First-principles data

According to PBE, neutral antisite N on the C sublattice in calcium carbodiimide [R-3m] (periodic cell with 32 atoms) (remark: doubtful) has a cell spin magnetic moment of 0.999 Bohr magnetons. At the rev-vdW-DF2 level, a 2D form of boron monoarsenide [P63/mmc] (number of layers: 4) shows an electron affinity (EA) of 5.12 eV. According to RPBE, a (10-11) surface slab of elemental antimony (thickness ≈ 11 Å, Bi substituted for the outermost Sb) (remark: doubtful: a label or description may not fit the structure that was computed) has an E_vac − E_F of 3.62 eV. At the PBE0@PBE level, a (100) surface slab of yttrium(III) phosphate (thickness ≈ 10 Å, S substituted for the outermost O) shows a VBM depth below vacuum of 6.60 eV.